Simulation summary

the rubidium yttrium bismuth telluride Rb2YBiTe4 (P2/m) was studied in AM05, where its reciprocal of the direction-averaged inverse hole effective mass equals 0.534 m_e.

Within r2SCAN, Nb4N4SO3 (P1) is found to have a reciprocal of the direction-averaged inverse hole effective mass of 1.019 m_e and a mixing energy relative to NbNO and NbNS in the P21/c structure of 102.5 meV/atom.

La3Si2N3O4 (I-4m2) was studied in r2SCAN+D3(BJ)-ATM, where its reciprocal of the direction-averaged inverse hole effective mass equals 1.063 m_e.

La2B2O4SeS (Cm) was studied in LDA, where its reciprocal of the direction-averaged inverse hole effective mass equals 0.524 m_e.

Within r2SCAN, YSeF (P-6m2) is found to have a reciprocal of the direction-averaged inverse hole effective mass of 0.526 m_e.

Pb2MgS2Se (Immm) was studied in mBEEF, where its reciprocal of the direction-averaged inverse hole effective mass equals 0.256 m_e.

Within MS1, SnHgSeTe (P63mc) is found to have a reciprocal of the direction-averaged inverse hole effective mass of 0.328 m_e.

Within r2SCAN+D3(BJ)-ATM, Sr3CaO4 (Cmmm) is found to have a reciprocal of the direction-averaged inverse hole effective mass of 0.903 m_e.

PbB2S3F2 (P31m) was studied in BEEF-vdW (remark: doubtful), where its reciprocal of the direction-averaged inverse hole effective mass equals 0.604 m_e.

Within r2SCAN+D3(BJ), Si5GeP6 (Cm) is found to have a reciprocal of the direction-averaged inverse hole effective mass of 0.380 m_e, a maximum zone-centre phonon frequency ω_max of the modelled cell of 556.4 cm⁻¹ and a mixing energy relative to SiP and GeP in the R-3m structure of 1.585 meV/atom.

the cesium rubidium chloride CsRb2Cl3 (P-3m1) was studied in PBEsol (remark: doubtful), where its reciprocal of the direction-averaged inverse hole effective mass equals 1.647 m_e.

Nb3TaN4O4 (Cm) was studied in PBEsol (remark: doubtful), where its reciprocal of the direction-averaged inverse hole effective mass equals 1.226 m_e.

Within PBEsol+D3, the sodium strontium phosphide NaSrP (F-43m) (remark: doubtful) is found to have a reciprocal of the direction-averaged inverse hole effective mass of 1.203 m_e.

Within r2SCAN+D3(BJ)-ATM, the lutetium silver gallium sulfide LuAg2GaS4 (I-4) is found to have a reciprocal of the direction-averaged inverse hole effective mass of 2.121 m_e.

Within TASK, LaHI2 (R3m) is found to have a reciprocal of the direction-averaged inverse hole effective mass of 1.503 m_e.

Within LDA, Rb2CdGeS4 (I-4) is found to have a reciprocal of the direction-averaged inverse hole effective mass of 0.849 m_e.

Within r2SCAN, AlGaAsSb (P3m1) is found to have a reciprocal of the direction-averaged inverse hole effective mass of 0.167 m_e.

Li4BaSb2 (R-3m) was studied in r2SCAN, where its reciprocal of the direction-averaged inverse hole effective mass equals 0.362 m_e.

Within OFR2, Zn3PbTeSSe2 (Cm) is found to have a reciprocal of the direction-averaged inverse hole effective mass of 0.701 m_e.

Cs2KH6N3 (Cm) was studied in mTASK (remark: doubtful), where its reciprocal of the direction-averaged inverse hole effective mass equals 5.664 m_e.

Sr6Te2S3Se (C2) was studied in r2SCAN, where its reciprocal of the direction-averaged inverse hole effective mass equals 0.512 m_e, its maximum zone-centre phonon frequency ω_max of the modelled cell equals 225.6 cm⁻¹ and its mixing energy relative to Sr6S5Se and Sr6Te5Se in the C2/m structure equals 40.26 meV/atom.

ZnHgMg2TeS3 (Cm) was studied in r2SCAN, where its reciprocal of the direction-averaged inverse hole effective mass equals 0.448 m_e, its maximum zone-centre phonon frequency ω_max of the modelled cell equals 339.6 cm⁻¹ and its mixing energy relative to Mg2HgZnS4 and Mg2HgZnTe4 in the I-42m structure equals 27.72 meV/atom.

Within rMGGAC, LiNaH4O2BrI (Pm) (remark: doubtful) is found to have a reciprocal of the direction-averaged inverse hole effective mass of 1.051 m_e.

ordered In0.2Al0.8P (I-4) was studied in PBEsol, where its reciprocal of the direction-averaged inverse hole effective mass equals 0.319 m_e, its G_Hill equals 42.75 GPa, its VRH Young's modulus equals 109.4 GPa, its elastic stiffness c11 equals 130.7 GPa and its elastic stiffness c12 equals 53.79 GPa.